Calculated properties

Calculations on an O atom (neighbours Ga at 1.87 Å (which has 5 O), In at 2.05 Å (5 O), In at 2.14 Å (6 O); 1.94 Å from the defect) at an O vacancy (charge +2; the missing O was bonded to 3 In; nearest metals In at 2.3 Å, In at 2.5 Å, In at 2.7 Å, In at 3.2 Å and Ga at 3.5 Å) in a-InGaZnO4 (cooling rate 270 K/ps) (1 eV line broadening, absolute energy scale set by the measured peak of ZnO) with r2SCAN with half a core hole (remark: such values missed their lab check; a learned potential made the glass) yield an onset of the O K-edge absorption (where the cross-section reaches 0.25 Mb) of 531.25 eV, a centroid of the O K-edge absorption (over 528 to 548 eV) of 539.05 eV, a peak energy of the O K-edge absorption (1st of 3 peaks) of 533.7 eV, a peak energy of the O K-edge absorption (2nd of 3 peaks) of 540.5 eV and a peak energy of the O K-edge absorption (3rd of 3 peaks) of 546.0 eV.